{"formula": "wolframite-type indium tantalate", "xc": "r2SCAN meta-GGA", "crystal density [g/cc]": 8.23, "energy above the lowest-energy combination of other phases [meV per atom]": -58, "cohesive energy of the solid [eV per atom]": 6.25}